HfTa2O7 [P21], no spin by HSE06 hybrid DFT → calculated Eg (direct) 5.04 eV, ρ_calc 8.61 g cm⁻³
MnBrCl [Pmn21] by HSE06 hybrid DFT → calculated Eg (direct) 4.35 eV, ρ_calc 3.79 g cm⁻³
Be2BCN [P63/mmc] by HSE06 hybrid DFT → calculated Eg (direct) 3.84 eV, ρ_calc 2.70 g cm⁻³, energy above the lowest-energy combination of other phases 65 meV per atom
PaTl3Te4 [I-43m] by HSE06 hybrid DFT → calculated Eg (direct) 0.79 eV